DFT results

According to r²SCAN, monoclinic Si5C3 (Cm) has a density of states within about 0.2 eV of the Fermi energy of 0.100 states/eV per atom.